* CuAgZnGeS$_4$ (I$\bar{4}$), +1.12% shear strain between [110] and [001]: r2SCAN (remark: without LO-TO splitting) highest phonon wavenumber at q = 0 (without LO–TO splitting) 366 cm-1
* Sc$_2$O$_3$ (R$\bar{3}$c): PBEsol heat of formation -3.61 eV/atom; vs expt.: Sc2O3 (Ia-3): formation enthalpy -1908 kJ/mol